crystal; space group; system; theory; net moment [μB/atom]
RuInO4; P21/c; +3% biaxial (001) strain at constant perpendicular cell length; GGA-PBEsol; 0.18